| crystal | space group | case | theory | remark | result |
|---|---|---|---|---|---|
| fcc Ca | - | - | PBE+SOC | - | mean density of states in a window of roughly ±0.2 eV centred on E$_F$ 1.261 states/eV per atom; Fermi-surface average of v$_F$ 3.739 10⁵ m/s |
| ScRuBi2O6 | R3 | - | PBEsol | - | average volume per atom 13 A^3/atom |
| TiSn$_2$S$_6$ | No. 164 | - | PBE | doubtful: it includes the strain energy of another functional's geometry | E$_f$ -0.6 eV/atom |
| ThSi | No. 194 | starting from the NiAs-type structure | WC | - | mean density of states in a window of roughly ±0.2 eV centred on E$_F$ 0.862 states/eV per atom; Fermi-surface average of v$_F$ 3.622 10⁵ m/s |